First-principles data

Task: estimate the r²SCAN result for AlZnAu6Ba2 (R-3m).
Answer: density of states at the Fermi energy including spin-orbit interaction 0.42 per eV per atom

Task: estimate the r²SCAN result for IrNi3Co3 (P63/m).
Answer: density of states at the Fermi energy including spin-orbit interaction 0.89 per eV per atom and binding energy per atom relative to free atoms (SOC included) 4.85 eV per atom

Task: estimate the r²SCAN result for AuCd2HgO4 (C2/m).
Answer: density of states at the Fermi energy including spin-orbit interaction 0.30 per eV per atom

Task: estimate the r²SCAN result for Re2Gd2C3 (C2/m).
Answer: density of states at the Fermi energy including spin-orbit interaction 0.35 per eV per atom

Task: estimate the r²SCAN result for LiPu2F8 (C2/m).
Answer: density of states at the Fermi energy including spin-orbit interaction 1.07 per eV per atom

Task: estimate the r²SCAN result for Pt4NdGe12 (Im-3).
Answer: density of states at the Fermi energy including spin-orbit interaction 0.54 per eV per atom

Task: estimate the r²SCAN result for Pd9MnSb2 (P4/mmm).
Answer: density of states at the Fermi energy including spin-orbit interaction 0.23 per eV per atom

Task: estimate the r²SCAN result for Ag3IrMg4 (P4/mmm).
Answer: density of states at the Fermi energy including spin-orbit interaction 0.26 per eV per atom

Task: estimate the r²SCAN result for Al4AuPt2 (C2/m).
Answer: density of states at the Fermi energy including spin-orbit interaction 0.30 per eV per atom

Q: What does r²SCAN give for Ba3Ga2Sn2 (Immm)?
A: The density of states at the Fermi energy including spin-orbit interaction is 0.32 per eV per atom.

Q: What does r²SCAN give for NbPtMgO6 (P42nm)?
A: The density of states at the Fermi energy including spin-orbit interaction is 0.48 per eV per atom and the binding energy per atom relative to free atoms (SOC included) is 5.34 eV per atom.

Q: What does r²SCAN give for ordered W0.75Mo0.25 (Cmmm)?
A: The density of states at the Fermi energy including spin-orbit interaction is 0.38 per eV per atom.